DFT results

When Cd1 Er1 Ga1 in P-62m is calculated with r2SCAN, the reflectivity at 450 nm is 58 %, the reflectivity at 550 nm is 54 %, the reflectivity at 633 nm is 55 % and the reflectivity at 650 nm is 55 %.